Computed values

amorphous Si3N4 bearing 4.3 NH2 and 4.3 NH nm⁻² compared with amorphous SiO2 bearing 4.1 OH nm⁻², initial uptake of Hf(NO3)4 with no inhibitor, precursor pressure of 10 Pa by transition-state theory on optB88-vdW//r2SCAN+rVV10 (no better than guessing on published processes) (remark: r2SCAN+rVV10 missed its lab check on sticking probabilities; first steps on ideal surfaces, not a film's selectivity; one patch of a glass that a learned potential made; the slab has a lower form; this approach missed its lab check on selectivity; uptake on Si3N4 may be too high) → log10(R_Si3N4/R_SiO2) for uptake at 250 °C 1.9, log10(R_Si3N4/R_SiO2) for uptake at 350 °C 1.5